DFT results

According to PW91, an AlAs3Ga2(010) slab (space group Imm2, orthorhombic) (film thickness 18.3 Å) has a CBM depth below vacuum of 4.0 eV.

According to PBE, oxygen incorporated on the nitrogen sublattice (O(N)) (next to 3 Mo and 3 V) in Mo2N4TiV (space group P-3m1, trigonal) (25% O doping) has a mean density of states in a window of roughly ±0.4 eV centred on EF of 0.549 states/eV per atom.